Calculated properties

We ran r²SCAN+rVV10 on the band of the bend of OH bonded to two Zn (mixed with the Mo-O stretch of O bonded to Ga and Mo; one mode per cell) at the reacting site before the step O-H* + O-MoO2Cl* → (O)2MoO2* + HCl (earlier: MoO2Cl2 binds at O-H and loses Cl as HCl) on amorphous InGaZnO$_{4}$ with 6.9 OH/nm² (1.2 nm² surface cell) (remark: one small patch, and a learned potential made the glass) and found that its contrib. of named motion to band is 63 %.
We ran CCSD(T)//ωB97X-D3(BJ) on SiH(CH$_{3}$)$_{2}$(OCH$_{3}$) + CH$_{3}$OH → SiH(CH$_{3}$)(OCH$_{3}$)$_{2}$ + CH$_{4}$ (gas-phase protonolysis) and found that its reaction enthalpy ΔH$_{r}$ (298 K) is -117.2 kJ/mol.
When a single Cu adatom at a B step (with a triangular microfacet) of Mg(0001) is calculated with transition-state theory on PBEsol with r²SCAN+rVV10's prefactor (remark: the same calculation in r2SCAN+rVV10 missed its lab check on barriers; the adatom is metastable, as it's lower once it enters or rearranges the surface; only a scale, as the barrier is under 3 kT), the k$_{terrace}$ per path for hopping (T = 25 °C) is 9.6e+11 s⁻¹, the k$_{terrace}$ per path for hopping (T = 100 °C) is 1.1e+12 s⁻¹, the k$_{terrace}$ per path for hopping (T = 250 °C) is 1.3e+12 s⁻¹ and the k$_{terrace}$ per path for hopping (T = 400 °C) is 1.5e+12 s⁻¹.
When a pair made of Al replacing Ga and Si replacing Ga in monoclinic gallia (charge +1, at a 6-fold site of Ga and a 4-fold site of Ga, Cs symmetry, atom: the defect's Al, with 6 O as neighbours) is calculated with r2SCAN, the on-site force constant along the stiffest axis (all other atoms fixed) is 19.9 eV/Å², the on-site force constant along the intermediate principal axis (all other atoms fixed) is 16.4 eV/Å² and the on-site IFC (softest axis, other atoms fixed) is 15.2 eV/Å².
When a C atom (in C9H24HfN3; bonded to 3 H and N; one of 3 alike) of the adsorbed product of the step Hf(NEtMe)4 → Hf(NEtMe)3* + NEtMe* on bare Ge(100), with buckled dimers (p(2×2)) (coverage 0.78 per nm²) is calculated with r²SCAN ΔSCF on r²SCAN+rVV10 geometries (remark: not checked against measurements; the product may have lower forms), the carbon 1s core-electron binding-energy shift relative to C bonded to 3 H and N in gaseous Hf(NEtMe)4, averaged over 4 such atoms is -0.23 eV, the initial-state C 1s chemical shift relative to C bonded to 3 H and N in gaseous Hf(NEtMe)4, averaged over 4 such sites is 1.45 eV and the final-state part of the C 1s binding-energy shift vs. the mean of 4 C atoms bonded to 3 H and N in gas-phase Hf(NEtMe)4 is -1.68 eV.
When Pd_4 cluster adsorbed on Al(111) (lowest-energy isomer identified, without surface reaction) is calculated with PBEsol (remark: the same calculation in r2SCAN+rVV10 missed its lab check; a larger cell may hold a lower, longer shape; rests on an intact structure that is metastable against reacting with the surface), the cluster binding energy per atom vs. separated adatoms on the surface (positive = bound) is 0.20 eV, the detachment energy of one atom to an isolated adatom is 0.29 eV, the energy per metal atom referenced to the bulk phase of the metal is -0.43 eV, the per-atom atomization energy of the supported cluster, to free atoms and the bare surface is 4.87 eV and the fragmentation energy into adsorbed clusters of 2 and 2 atoms is 0.43 eV.
We ran CCSD(T)//ωB97X-D3(BJ) on the gas-phase reaction of HfCl$_{4}$ with CH$_{3}$CH(CH$_{3}$)OH to form Hf(CH$_{3}$CH(CH$_{3}$)O)Cl$_{3}$ by proton transfer and HCl elimination (remark: the same calculation in ωB97M-V missed its lab check on activation energies; its basis overbinds saddles with such heavy atoms, so the barrier is probably too low) and found that its activation enthalpy at 298 K relative to the separated reactants on the singlet surface is -12.1 kJ/mol.
We ran r²SCAN+rVV10 on the band of the rock of CH3 bonded to Al (mixed with the rock of CH3 bonded to Al and Hf; 2 modes per cell) at the reacting site after the step O-H* + AlMe3 → O-AlMe2* + CH4 on hydroxylated monoclinic HfO2(-111), with 2.3 terminal OH and 2.3 bridging OH per nm² (1.3 nm² cell) (remark: not checked against measurements; the product may have lower forms) and found that its infrared band strength per cell for out-of-plane polarisation is 35 km/mol.
When an O atom (neighbours Zn at 1.93 Å (which has 4 O), Zn at 2.01 Å (3 O), Ga at 2.02 Å (4 O), Zn at 2.02 Å (4 O); 2.64 Å from the defect) at an O vacancy (charge 0; the missing O was bonded to 2 In, 1 Ga and 1 Zn; nearest metals In at 1.7 Å, Zn at 1.9 Å, Ga at 2.1 Å, In at 2.7 Å and Zn at 3.7 Å) in amorphous phase of In-Ga-Zn-O with 2:1:3 cation stoichiometry is calculated with r²SCAN with half a core hole (remark: such values missed their lab check; a learned potential made the glass), the shift in the O K-edge absorption threshold with respect to the same atom without the defect is -0.75 eV and the shift of the intensity-weighted mean energy of the O K-edge absorption vs. the same atom with the defect absent is -0.08 eV.
When the reaction Ni(CH$_{2}$CHCH$_{2}$)* + H* → Ni* + CH$_{3}$CHCH$_{2}$* on Al-terminated NiAl(100) is calculated with r²SCAN+rVV10//rev-vdW-DF2 (remark: this method puts whole depositions too far uphill), the reaction energy at infinite separation of the adsorbed species is 0.62 eV.
We ran r²SCAN ΔSCF on a Ga atom (neighbours O at 1.83, 1.83 and 1.86 Å; H at 1.63 Å; nearest metal Zn at 3.07 Å; 1.63 Å from the defect) at interstitial H (charge -1; as H on metal; nearest metals Ga at 1.6 Å, Zn at 1.8 Å, Ga at 3.0 Å, Ga at 3.1 Å and Ga at 3.2 Å) in amorphous ternary oxide containing gallium and zinc in a mole ratio of 2 to 1 (remark: not checked against measurements; a learned potential made the glass; usually not the lowest form at this charge; includes a lasting rearrangement of the glass; without the cell's charged background, about 0.2 eV higher per unit of positive charge) and found that its ΔBE(Ga 2p) relative to the Ga mean in the defect-free film is 0.05 eV.
We ran r²SCAN+rVV10 on a neutral As atom on C's site in H-covered diamond(001)-2×1 (1.01 nm² cell) (remark: a carrier lies partly on the slab's underside; its electronic state is in doubt) and found that its mean arsenic–host bond length in the third atomic layer between the dimer rows is 1.81 Å, its mean As–host bond length at a layer-4 site between the dimer rows is 1.79 Å, its mean nearest-neighbour As–host distance in the fourth atomic layer, below a dimer row is 1.75 Å, its average As–host bond length for As in the sixth atomic layer is 1.76 Å and its mean As–host bond length in the ninth atomic layer is 1.76 Å.
We ran HSE06 on r²SCAN geometries on an In atom (neighbours O at 2.07, 2.12, 2.17 and 2.22 Å; H at 1.94 Å; nearest metal In at 3.25 Å; 1.94 Å from the defect) at an O vacancy holding one H (charge 0; as H on metal; the missing O was bonded to 2 In, 1 Ga and 1 Zn; nearest metals Zn at 1.9 Å, Ga at 2.0 Å, In at 2.5 Å, In at 3.0 Å and In at 3.6 Å) in amorphous In-Ga-Zn oxide (In:Ga:Zn = 3:2:1) (remark: not checked against measurements; a learned potential made the glass; it may ionize in a larger cell; this method's Ga and In couplings were 30 to 70% too small in two measured radicals; the isotropic part lacks core polarization; this form is never the stable one in HSE06) and found that its isotropic hyperfine interaction with the indium-115 nucleus is 523 MHz, its A$_{min}$(¹¹⁵In) (hyperfine principal value of smallest magnitude) is 504 MHz, its ¹¹⁵In hyperfine coupling tensor principal component (intermediate in magnitude) is 506 MHz and its A$_{max}$(¹¹⁵In) (hyperfine principal value of largest magnitude) is 558 MHz.
When a 3-atom Zn cluster on monolayer 1T-SnS2 (lowest heaped or upright form) is calculated with r²SCAN+rVV10, the shortest Zn-Zn bond length in the cluster is 2.37 Å, the shortest adsorbate–S(surface) distance is 2.37 Å, the net atomic charge summed over the cluster, Bader method is 1.20 e, the Σm_Hirshfeld over the cluster atoms (spin only) is 0.0 μ_B and the adhesion energy relative to the free cluster frozen in its supported geometry (positive = bound) is 2.61 eV.
We ran HISS on a Ga dangling bond (backed by three N) with added NH2 near the interface of SiO2 on the polar faces of GaN (0.6 Å into the GaN from interface 1, the Ga face, (0001), of GaN against SiO2) (remark: one site in one model; shallow levels aren't counted; a lower structure may be missing; the passivant also bonds to other atoms; its depth differs with its charge) and found that its stable charge state at the VBM of GaN is 2 e and its stable charge state at the CBM of GaN is 0.00 e.
We ran HSE06 on a pair made of F replacing O and the H interstitial in quartz (silicon dioxide) (space group P3$_{2}$21, #154) (net magnetization 0 μB (q = +2), 1 μB (q = +1), metastable geometry for q = +1) (remark: one charge is never the lowest (negative U); the pair isn't bound at some charges; the carrier changes its orbital on the way; one vibration describes it poorly; from an extrapolated curve; such barriers missed their lab check, and real ones can be far lower) and found that its classical electron-capture energy barrier from the crossing of the configuration-coordinate curves, initial charge +2 is 0.01 eV, its electron capture barrier from Marcus theory (initial charge state +2) is 0.00 eV, its classical barrier for hole capture at charge state +1 (configuration-coordinate diagram) is 0.05 eV and its non-radiative hole-capture barrier by Marcus theory, starting from charge state +1 is 0.25 eV.
When I bound to the Si vacancy in cubic trinickel silicide (space group Pm$\bar{3}$m, #221) (I in 12-fold Ni coordination) is calculated with r2SCAN (remark: rough, from a coarse k-mesh), the V$_{rel}$ is 10.9 Å3.
We ran r²SCAN ΔSCF on r²SCAN+rVV10 geometries on a C atom (in CH3; bonded to 3 H, and to Ge of the surface) of reacted GaMe3 (split into C2H6ClGa (with Cl from the slab, on Cl) and CH3 (on Ge)) on (100)-oriented Si$_{0.5}$Ge$_{0.5}$ in the 2×1 dimer reconstruction with one chemisorbed Cl at every dimer atom (adsorbed at an areal density of 0.82/nm²) (remark: not checked against measurements; one random arrangement of the alloy; other products may be lower) and found that its C 1s XPS chemical shift vs. gas-phase Ga(CH3)3 (C bonded to 3 H and Ga) is -0.18 eV, its initial-state effect on the C 1s BE shift relative to the C atom bonded to 3 H and Ga in GaMe3 vapor is 1.88 eV and its ΔBE_final(C 1s) vs. gas-phase GaMe3, C with 3 H and Ga neighbours is -2.06 eV.
We ran rev-vdW-DF2 with HSE06 band edges on Zr replacing Pb in clausthalite (lead(II) selenide) (chemical potentials referenced to the elemental phases) (remark: not checked against measurements) and found that its defect formation energy E^f for a mid-gap Fermi level is -2.09 eV and its favored charge state for the Fermi level at the gap center is 2 e.
When a C atom (bonded to 2 H and C, and to 2 Co of the surface; one of 2 alike) of intact adsorbed C2H4 on bare Co(0001) surface (adsorbed at an areal density of 1.19/nm²) is calculated with r²SCAN+rVV10, the minimum C–H bond length is 1.09 Å, the longest C-H bond distance is 1.12 Å, the carbon–carbon bond length is 1.46 Å, the minimum C–Co bond distance to the substrate is 2.06 Å, the distance from C to the farthest surface Co atom bonded to it is 2.25 Å and the vertical position with respect to the top non-H surface atom prior to adsorption is 1.8 Å.
When the bond-breaking step that turns adsorbed SiFI$_{2}$ into adsorbed SiFI plus iodine adatom on Si/Ti-terminated Ti$_{5}$Si$_{3}$(0001) is calculated with harmonic transition-state theory on RPBE//rev-vdW-DF2 (remark: the program warned about an electronic state; the barrier may be far too high, as the path may not begin at the reactant's lowest pose), the log10 k$_{fwd}$ (s⁻¹) at 200 °C is 6.0, the log10 k$_{fwd}$ (s⁻¹) at 300 °C is 7.2, the log10 k$_{fwd}$ (s⁻¹) at 400 °C is 8.0 and the log10 of the reverse rate constant in s⁻¹ at 300 °C, per site at unit coverages is -3.7.
When Sn on Si's site near the interface of pseudomorphic Si0.75Ge0.25 on Si(001) (2.0 Å into the Si from interface 1, at a site bonded to 4 Si) is calculated with r2SCAN (remark: one site in one model; shallow levels aren't counted), the stable charge from the valence band maximum to the conduction band minimum of Si$_{0.75}$Ge$_{0.25}$ is 0.00 e.
We ran LDA + Kubo-Greenwood on PBEsol geometries on Ni$_{45}$Al$_{30}$C$_{25}$ in the amorphous state (melt-and-quench structure, atoms held fixed) (remark: the same calculation in r2SCAN missed its lab check on glasses; some light atoms bonded to each other; not fully relaxed; a learned potential made the glass) and found that its residual resistivity ρ$_{0}$ is 193 micro-ohm cm.
We ran RPBE//r²SCAN+rVV10 on the reaction Al(OiPr)2* + F* + iPrOH(g) → Al(OiPr)3* + HF(g) at a top Al atom (originally bonded to 3 F and 3 O) on fluorinated α-Al$_{2}$O$_{3}$(0001) with 10.2×10¹⁴ F/cm² (1.37 nm² cell of a rebuilt version of the surface) (remark: not checked against measurements; the surface has many rebuilt forms, and lower ones may exist) and found that its reaction energy for uptake of the ligand is 0.86 eV.